r2SCAN+rVV10 gives the reaction SiMe3(OMe) → SiMe3* + OMe* (SiMe3(OMe) = methoxytrimethylsilane) on a-Al₂O₃ slab with 7.2 surface OH per nm² (supercell area of 1.11 nm²) (remark: one patch of a glass that a learned potential made; the slab has a lower form) a Bader charge of the reacting Al atom at the transition state of 2.60 e and a Bader charge of the reacting Si atom at the transition state of 3.01 e.